[r2SCAN+D4] TeO2 [P212121], (100) surface: surface energy = 0.51 J/m²
[r2SCAN] (100) Ga6La surface [P4/mmm, no. 123]: surface energy = 0.75 J/m²